crystal, space group, case, theory, remark, result
Ti4Co, I4/m, "(100) surface, 3.5 Å film", MACE-MPA-0 (machine-learned potential), -, surface energy 2.01 J/m²
LiCNS, Pnma, "Te substitutional on S (TeS), 1 of 16 replaced", r2SCAN+SOC, doubtful: it includes the strain energy of another functional's geometry, substitution energy 1.52 eV
Sr2Au2Bi, P4/mbm, -, SOGGA, -, volume 27.3 Å³ per atom
PtNi2Te3Se3, R3, -, PBEsol+DMFT, -, largest lasting moment of a d shell in the paramagnet 0.092 μB; largest instantaneous moment of a d shell 1.044 μB; mass enhancement of the quasiparticles 1.131
Ca2AgIn (110) surface, Pmma, 9.1 Å thick film, WC, -, work function 3.09 eV
Sn3InGe11C3, P1, intermediate defect pair, PET-OMAD-S (machine-learned potential), "doubtful: the cells may differ in a second way, such as a distortion that only some of them made, so their differences needn't come from the stated change", interaction energy of the pair (negative for attraction) -0.768 eV
Co5NiS8, F-43m, "Cu substitutional on Ni (CuNi), 1 of 4 replaced", DFT-PBEsol, -, substitution energy 0.42 eV
Ti2Pd2AlSb, I-42d, -, DFT-r2SCAN, -, lattice constant a 6.077 Å; lattice constant c 12.15 Å
InSbS2Se, P21/m, -, HSE06+D3, -, calculated smallest direct gap 2.151 eV
Ca2ScIn3O8, Cm, -, DFT-HSE06, -, mean distance from Sc to its 6 nearest neighbours 2.143 Å; mean distance from In to its 6 nearest neighbours 2.196 Å
Ni2Si, P-62m, "As substituting for Si (11-fold site), 1 in 9", DFT-HSE06, doubtful: the cell isn't fully relaxed, substitution energy 0.55 eV
ScFeSi, P4/nmm, -, DFT-HSE06, -, density of states within about 0.4 eV of the Fermi level 0.476 states/eV per atom
ZrGe2O6, P-31m, -, DFT-HSE06, -, formation energy -2.31 eV per atom
Li2HCl, R-3m, "(11-20) surface, 11.6 Å film", DFT (LDA), doubtful: it includes the strain energy of another functional's geometry, surface energy 0.43 J/m²
Ti2Ge (101) surface, I4/mcm, 7.8 Å thick film, DFT (LDA), -, work function 3.75 eV
ordered Mg0.5Cd0.5Te, Pmc21, -, DFT-HSE06, -, volume 34.6 Å³ per atom